Simulation summary

According to rev-vdW-DF2, Al(CH$_{3}$CH(CH$_{2}$)CH$_{3}$)2Cl on the Al termination of RuAl(100) has a d$_{min}$(Al–Ru), adsorbate Al to surface Ru of 2.58 angstrom, a shortest Al_ads–Al_surf distance of 2.58 angstrom, a d$_{min}$(C–Al), adsorbate C to surface Al of 2.29 angstrom, a d$_{min}$(Cl–Al), adsorbate Cl to surface Al of 2.39 angstrom, a maximum Al–C bond distance in the adsorbate of 2.21 angstrom and a longest C-C bond length in the adsorbate of 1.54 angstrom.
According to r2SCAN+rVV10, Al(NMe2)3 adsorbed on bare Ru(0001) (0.99 intact molecules per nm²) has a d$_{min}$(Al_ads-Ru_surf) of 2.57 angstrom, a d$_{min}$(N_ads-Ru_surf) of 2.28 angstrom, a largest change in Al-N bond length on adsorption of 0.120 angstrom and a largest change in C-N bond length on adsorption of 0.021 angstrom.